DFT results

We ran r²SCAN on VMn3Pd12 (P4/mmm) and found that its energy of formation is -0.35 eV/atom. When Au3Al5 (Pmmm) is calculated with HSE06 (remark: doubtful: it includes the strain energy of another functional's geometry), the energy of formation is -0.17 eV/atom. We ran r²SCAN on MgScSn6 (P4/mmm) and found that its energy of formation is -0.07 eV/atom. When CoPt6Ni5 (Immm) is calculated with r²SCAN, the energy of formation is -0.14 eV/atom. When Pd2Ni2GeTa (P4mm) is calculated with BEEF-vdW, the energy of formation is -0.18 eV/atom. When InGa2BSb4 (R3m) is calculated with mBEEF (remark: doubtful: it includes the strain energy of another functional's geometry), the energy of formation is 0.10 eV/atom. We ran LDA on Pb3SeTe2 (P-3m1) and found that its energy of formation is -0.41 eV/atom. When Ru2RhNiAl4 (P4mm) is calculated with LDA, the energy of formation is -0.80 eV/atom. We ran PET-MAD-S 1.6 (machine-learned potential) on RuTeCl (P-1) (ordered P-1 structure with 62% unlike-atom pairs) (remark: doubtful: it includes the strain energy of another functional's geometry) and found that its energy of formation is -0.30 eV/atom. We ran MACE-MPA-0 (machine-learned potential) on ordered Hf0.25Zr0.5Ti0.25S2 (C222) and found that its energy of formation is -1.34 eV/atom. When MgZrF6 (P4/mmm) is calculated with r²SCAN, the energy of formation is -3.68 eV/atom. We ran RPA@r2SCAN on IrRe3 (Pm-3m) and found that its energy of formation is -0.10 eV/atom. When NbPt (R-3m) is calculated with RPA@r2SCAN, the energy of formation is -0.36 eV/atom. We ran BEEF-vdW on La2Sc4P2S (Cm) (remark: doubtful: it includes the strain energy of another functional's geometry) and found that its energy of formation is -1.04 eV/atom. When ordered Sc2Si0.5Ge0.5Te (P2/m) is calculated with MACE-MPA-0 (machine-learned potential), the energy of formation is -1.00 eV/atom. When Ir2HgGa (Pm-3m) is calculated with PET-OMAD-S (machine-learned potential), the energy of formation is 0.05 eV/atom.